Simulation summary

Ag2AuSbS4 (Pmn21) by r²SCAN -> stiffness coefficient c<sub>11</sub> 103 GPa, stiffness coefficient c<sub>12</sub> 32.0 GPa, stiffness coefficient c<sub>13</sub> 15.7 GPa, stiffness coefficient c<sub>22</sub> 56.6 GPa, stiffness coefficient c<sub>23</sub> 24.4 GPa, stiffness coefficient c<sub>33</sub> 53.0 GPa
Ba3MnSb2O9 (P-3m1) by r2SCAN+U -> stiffness coefficient c<sub>11</sub> 252 GPa, stiffness coefficient c<sub>12</sub> 81.9 GPa, stiffness coefficient c<sub>13</sub> 75.6 GPa, stiffness coefficient c<sub>33</sub> 264 GPa, stiffness coefficient c<sub>44</sub> 72.3 GPa, stiffness coefficient c<sub>14</sub> 10.8 GPa
Ce<sub>2</sub>PdS<sub>4</sub> (Fdd2) by r²SCAN -> stiffness coefficient c<sub>44</sub> 31.7 GPa, stiffness coefficient c<sub>55</sub> 31.1 GPa, stiffness coefficient c<sub>66</sub> 49.4 GPa
Mg<sub>2</sub>ZnGa<sub>3</sub> (Cm) by r²SCAN -> stiffness coefficient c<sub>44</sub> 15.7 GPa, stiffness coefficient c<sub>55</sub> 33.1 GPa, stiffness coefficient c<sub>66</sub> 32.1 GPa, stiffness coefficient c<sub>15</sub> 14.5 GPa, stiffness coefficient c<sub>25</sub> 12.0 GPa, stiffness coefficient c<sub>35</sub> -11.9 GPa
Hf2Be17 (R-3m) by r²SCAN -> stiffness coefficient c<sub>11</sub> 340 GPa, stiffness coefficient c<sub>12</sub> 40.1 GPa, stiffness coefficient c<sub>13</sub> 21.0 GPa, stiffness coefficient c<sub>33</sub> 360 GPa, stiffness coefficient c<sub>44</sub> 158 GPa, stiffness coefficient c<sub>14</sub> -4.5 GPa
C<sub>24</sub>H<sub>48</sub>N<sub>2</sub>O<sub>2</sub> (P-1) by r2SCAN+rVV10 -> stiffness coefficient c<sub>45</sub> -1.0 GPa, stiffness coefficient c<sub>46</sub> 0.6 GPa, stiffness coefficient c<sub>56</sub> 0.1 GPa
Ta<sub>2</sub>NbW<sub>2</sub>Mo<sub>4</sub> (C2/m) by r²SCAN -> stiffness coefficient c<sub>44</sub> 96.0 GPa, stiffness coefficient c<sub>55</sub> 142 GPa, stiffness coefficient c<sub>66</sub> 96.0 GPa, stiffness coefficient c<sub>15</sub> -1.9 GPa, stiffness coefficient c<sub>25</sub> -0.3 GPa, stiffness coefficient c<sub>35</sub> -0.8 GPa
Ba<sub>2</sub>Al<sub>2</sub>Si<sub>3</sub> (C2/m) by r²SCAN -> stiffness coefficient c<sub>44</sub> 30.7 GPa, stiffness coefficient c<sub>55</sub> 34.5 GPa, stiffness coefficient c<sub>66</sub> 22.4 GPa, stiffness coefficient c<sub>15</sub> -8.1 GPa, stiffness coefficient c<sub>25</sub> 4.8 GPa, stiffness coefficient c<sub>35</sub> -6.3 GPa